Simulation summary

compound; symmetry; method; result
Cs3AuC4N4; R3c; r²SCAN+D3(BJ)-ATM; calculated band gap 4.47 eV
ordered Ba₀.₅Sr₀.₅O; P4/mmm, #123; rigid-ion Morse (force field); volume 19.0 Å³ per atom